At the r2SCAN+U level, Ca2NbMoO6 (P2_1/c) shows a rigidity modulus of 87 GPa and a modulus of elasticity of 224 GPa. According to PBEsol, Nb3Ga (Cmcm) has a rigidity modulus of 68 GPa and a modulus of elasticity of 180 GPa.